First-principles data

formula	symmetry	experimental value	method	remark	result
Tl3CrCl5	I4/mcm	-	r²SCAN+U+rVV10	-	calculated min. direct gap 1.22 eV
lithium niobate-type MgTiO3	-	MgTiO3 (geikielite, R-3): band gap = 3.7 eV	HSE	-	calculated min. direct gap 5.31 eV
double perovskite LiBa2ReO6	-	-	r²SCAN	-	calculated min. direct gap 2.36 eV
PbLaO2Cl	#63	-	r²SCANh	-	calculated min. direct gap 4.65 eV; density 6.84 g/cm3; signed distance to the hull of all other phases (positive above) 46 meV/atom
Na2LaSiO4F	I4/mcm	-	r²SCAN	-	calculated min. direct gap 4.86 eV
Li3AsSe4	I-42m	-	r²SCANh	-	calculated min. direct gap 2.40 eV; density 3.59 g/cm3; signed distance to the hull of all other phases (positive above) 12 meV/atom
LiZrPdTl	#216	-	HSE	-	calculated min. direct gap 1.49 eV
RbAlSe2	#15	-	HSE	-	calculated min. direct gap 3.71 eV
CaHo2ZrN4	#42	-	HSE	4f levels left out	calculated min. direct gap 1.80 eV
BiAu3I6	#149	-	HSE	-	calculated min. direct gap 2.74 eV
CsYZnTe3	Cmcm	-	HSE	-	calculated min. direct gap 2.14 eV
TlF	#57	-	GGA-PBE	-	calculated min. direct gap 3.49 eV
KFeF4	Cmcm	-	GGA-PBE	-	calculated min. direct gap 1.31 eV
Ho2MgO4	#227	-	HSE	4f levels left out	calculated min. direct gap 5.50 eV
AgBr	#12	AgBr (cubic, Fm-3m): density = 6.44 g/cm³; AgBr (phase not stated): smallest direct gap = 4.44 eV (4.2 K, exciton peak plus binding energy, optical absorption)	HSE	-	calculated min. direct gap 2.61 eV; density 5.28 g/cm3; signed distance to the hull of all other phases (positive above) 48 meV/atom
SiH3(OH)	#9	-	HSE	-	calculated min. direct gap 6.79 eV
Rb2NbBr4F2	#12	-	r²SCAN+rVV10	-	calculated min. direct gap 1.38 eV
RbTl2LuF6	#14	-	GGA-PBE	-	calculated min. direct gap 4.44 eV
AgAuS	#9	-	HSE	-	calculated min. direct gap 1.34 eV
TlSbF6	#166	-	HSE	-	calculated min. direct gap 6.40 eV; density 4.98 g/cm3; signed distance to the hull of all other phases (positive above) -183 meV/atom
LiBC2O6	#5	-	PBE0	-	calculated min. direct gap 8.90 eV; density 2.09 g/cm3; signed distance to the hull of all other phases (positive above) 9 meV/atom
MgMn2As2	#164	-	HSE	-	calculated min. direct gap 1.83 eV
SnCl2F2	#139	-	HSE	-	calculated min. direct gap 3.96 eV
Co3CrO4(OH)4	#2	-	HSE	-	calculated min. direct gap 3.40 eV